Computed values

According to GGA-PBEsol, Pt replacing Cu in delafossite ScCuO$_2$ [R$\bar{3}$m] (1 out of 7) has a ΔE$_{sub}$ of 1.26 eV.

At the GGA-PBEsol level, the (0 1 0) monoclinic LiVTiSe$_4$ surface [Cm] (8.7 Å thick film) shows a magnetic moment of 0.16 Bohr magnetons per atom.

According to GGA-PBEsol, hexagonal Ta$_3$NiS$_6$ [P6$_3$22] has a unit cell dimension a of 5.704 angstrom and a c of 11.68 angstrom. In experiments on it, a = 5.737, c = 11.942 Å (ordered 2s-NbS2 superstructure, X-ray powder diffraction).

At the r²SCAN level, Al replacing Pt (6-fold site) in hexagonal SrPt$_5$ [P6/mmm] (1 out of 30) shows a N(E) within ~0.4 eV of E$_F$ of 0.635 states/eV per atom.

At the r²SCAN level, tetragonal TiCoNiZn [I$\bar{4}$m2] shows a volume of 12.1 A^3/atom.

At the r²SCAN level, the (10-11) surface of corundum-type V2O3 [R-3c] (4.0 Å film) shows a mean nearest-neighbour distance of 1.828 angstrom, a geometric slab thickness excluding atomic radii of 3.945 angstrom and a shortest interatomic distance of 1.791 angstrom.

According to N12, a neutral native Ga interstitial in tetragonal ordered In$_{0.5}$Ga$_{0.25}$Al$_{0.25}$Te [I$\bar{4}$2m] (32-atom supercell, referenced to the pure elements) (remark: doubtful: it includes the strain energy of another functional's geometry) has a ΔE$_f$ of 1.13 eV.

At the DFT-LDA level, a neutral Y interstitial in Mg3Y3PdAuCu [P3] (27-atom cell, from the pure elements) (remark: doubtful: it includes the strain energy of another functional's geometry) shows a ΔE$_f$ of 1.98 eV.

According to r²SCAN, orthorhombic CoNiCu$_3$ [Imm2] has a magnetic moment of 0.48 Bohr magnetons per atom.

According to vdW-DF2, Cd replacing Mg in cubic MgScCu$_2$ [Fm$\bar{3}$m] (1 out of 8) has a N(E) within ~0.4 eV of E$_F$ of 0.663 states/eV per atom.

At the PET-OMat-S (machine-learned potential) level, monoclinic Cd$_2$Zn$_4$SSe$_5$ [Cm] shows a compression modulus of 52 GPa.

According to OFR2, P replacing Se (site 3 of 4) in trigonal MgCd$_5$Se$_4$Te$_2$ [P3m1] (1 out of 12) (remark: doubtful: it includes the strain energy of another functional's geometry) has a ΔE$_{sub}$ of 1.96 eV.

According to HSE, orthorhombic WMo$_2$Si$_6$ [Fmmm] has a computed bandgap energy of 0.00 eV.

At the GGA-PBEsol level, F replacing O (3-fold site) in monoclinic CaH$_2$PbO$_2$Br$_2$ [Cm] (1 out of 8) shows a ΔE$_{sub}$ of 1.65 eV.

At the GGA-PBEsol level, the (1 0 0) orthorhombic ordered In$_{0.4}$Al$_{0.6}$P$_{0.4}$As$_{0.6}$ surface [Imm2] (4.1 Å thick film) shows an electron affinity of 3.78 eV.

At the HSE level, the (1 0 0) orthorhombic Rh$_5$Ge$_2$Si surface [Pbam] (8.1 Å thick film) shows an electron work function of 4.54 eV.